Simulation summary

formula; space group; method; remark; enthalpy of mixing ΔH_mix from the Cmcm end members ScSi2 and ScGa2 [meV per atom]
Sc4Ga5Si3; Cm; MS-PBEl; doubtful: it includes the strain energy of another functional's geometry; 41.42